Simulation summary

* Li<sub>3</sub>H<sub>2</sub>F (space group P-3m1): PBEsol+D3(BJ) effective mass of electrons 0.49 m_0
* Al<sub>3</sub>Ga<sub>2</sub>InSb<sub>6</sub> (space group Pmm2): MS-PBEl effective mass of electrons 0.05 m_0
* Zn<sub>4</sub>HgCdTe<sub>6</sub> (space group P3m1): GGA-PBEsol effective mass of electrons 0.05 m_0
* SrBiSbSnO<sub>6</sub> (space group R3): GGA-PBEsol (remark: doubtful) effective mass of electrons 1.45 m_0
* Ca2ZrTiN4 (space group P4mm): GGA-PBEsol (remark: doubtful) effective mass of electrons 0.29 m_0
* RbLiWO4 (space group I-4): LDA effective mass of electrons 0.64 m_0
* Ga2GeS (space group I-42d): HISS effective mass of electrons 0.11 m_0
* Be<sub>4</sub>HgSe<sub>2</sub>Te<sub>3</sub> (space group R3m): HSE effective mass of electrons 0.44 m_0